First-principles data

- cubic GeSi₁₀N₁₂ (321) (space group I4̄3m): r2SCAN (remark: may be polar) surface energy 2.77 J m-2